First-principles data

With HSE06@PBE, we obtain for an ultrathin sheet of orthorhombic WMo3O12 [Amm2] (1L) a calculated band gap of 1.8 eV.